DFT results

Calculations on trigonal In$_2$CuAg$_2$Ni [P3m1] ((0001)-plane biaxial strain: -4.5%) with MACE-MPA-0 (machine-learned potential) yield a volume of 16.6 Å³ per atom. Calculations on tetragonal RhNi$_4$ [I4/m] with SevenNet-l3i5 (machine-learned potential) yield a volume of 11.7 Å³ per atom.